- MgFe₄Al₈ in I4/mmm: r²SCAN + spin-orbit coupling MAE per unit volume -0.053 MJ/m³, E_MAE -0.015 meV per magnetic atom
- YFePdSi₂ in I-4m2: r²SCAN + spin-orbit coupling MAE per unit volume -0.56 MJ/m³, E_MAE -0.29 meV per magnetic atom
- Nb6MnGa2 in P-62m: r²SCAN + spin-orbit coupling MAE per unit volume -0.15 MJ/m³, E_MAE -0.14 meV per magnetic atom
- La₅FePb₃ in P6₃/mcm: r²SCAN + spin-orbit coupling MAE per unit volume 0.045 MJ/m³, E_MAE 0.082 meV per magnetic atom
- Zr₃Fe₂Zn₃ in P-62m: r²SCAN + spin-orbit coupling MAE per unit volume -0.82 MJ/m³, E_MAE -0.35 meV per magnetic atom
- HfTiMnIn in P4mm: r²SCAN + spin-orbit coupling MAE per unit volume 0.83 MJ/m³, E_MAE 0.38 meV per magnetic atom
- V₅Cr₃ in P4/mmm: r²SCAN + spin-orbit coupling MAE per unit volume -0.072 MJ/m³, E_MAE -0.011 meV per magnetic atom
- Sc₃Co₂Pt in P4/mmm: r²SCAN + spin-orbit coupling MAE per unit volume -0.10 MJ/m³, E_MAE -0.032 meV per magnetic atom
- Y₂Mn₃FeGe₄ in P-4m2: r²SCAN + spin-orbit coupling MAE per unit volume 0.19 MJ/m³, E_MAE 0.051 meV per magnetic atom, anisotropy field 1.2 T, magnetic hardness parameter κ 1.29, theoretical maximum energy product 28 kJ/m³
- WMnNi₁₄ in P4/mmm: r²SCAN + spin-orbit coupling MAE per unit volume -0.19 MJ/m³, E_MAE -0.016 meV per magnetic atom
- K₂LiMnAs₂ in Ibam: r²SCAN + spin-orbit coupling MAE per unit volume 0.14 MJ/m³, E_MAE 0.13 meV per magnetic atom, anisotropy field 1.1 T, magnetic hardness parameter κ 1.32, theoretical maximum energy product 20 kJ/m³
- YFeCo₂ in R-3m: r²SCAN + spin-orbit coupling MAE per unit volume -0.50 MJ/m³, E_MAE -0.062 meV per magnetic atom
- VMoSe₂S₂ in P-6m2: r²SCAN + spin-orbit coupling MAE per unit volume -0.15 MJ/m³, E_MAE -0.11 meV per magnetic atom
- CaFeRhC₂ in I-4m2: r²SCAN + spin-orbit coupling MAE per unit volume 0.60 MJ/m³, E_MAE 0.24 meV per magnetic atom
- La₂ZrFe₉ in R-3m: r²SCAN + spin-orbit coupling MAE per unit volume -0.31 MJ/m³, E_MAE -0.041 meV per magnetic atom
- Cr₂NiPt₆ in Fmmm: r²SCAN + spin-orbit coupling MAE per unit volume 0.29 MJ/m³, E_MAE 0.077 meV per magnetic atom